formula, space group, case, functional, result
Cu, Fm-3m, +2.4% uniaxial strain along [111], LDA, "near-Fermi-level density of states (DOS, window half-width ≈ 0.2 eV) 0.287 states/eV per atom; avg. Fermi velocity vF 11.18 10⁵ m/s; strain energy Es 3.861 meV per atom; σ (uniaxial, tension positive) 5.275 GPa"
Nb₂CN, "R-3m, rhombohedral", +1.2% biaxial strain in the (0001) plane, LDA, "near-Fermi-level density of states (DOS, window half-width ≈ 0.2 eV) 0.440 states/eV per atom; strain energy Es 4.734 meV per atom; average of the two in-plane principal stresses (tension taken as positive) 6.054 GPa"
AuAgPb₃, "C2, monoclinic", -4.5% uniaxial strain along [001], GGA-PBE, "near-Fermi-level density of states (DOS, window half-width ≈ 0.2 eV) 0.414 states/eV per atom"
KHgCl₃, "Pm-3m, cubic", at 1 GPa, LDA, "near-Fermi-level density of states (DOS, window half-width ≈ 0.2 eV) 0.082 states/eV per atom"